Calculated properties

## CaCTeO5 (Pbca)
r²SCAN results
mean Bader charge (Ca): 1.67 e
mean Bader charge (C): 2.36 e
mean Bader charge (Te): 2.41 e
mean Bader charge (O): -1.29 e

## monoclinic Ba₅Ni (Cm)
r²SCAN results
resistivity times mean free path along worst axis: 267 ×10⁻¹⁶ Ω m²
spin polarisation of current: 23 %

## skutterudite EuFe₄P₁₂
r²SCAN results
reflectance (450 nm): 47 %
reflectance (550 nm): 44 %
reflectance (633 nm): 42 %
reflectance (650 nm): 42 %

## monoclinic Mg₄Ag₂In₅ (P2/m)
r²SCAN results
formation energy: -0.1 eV/atom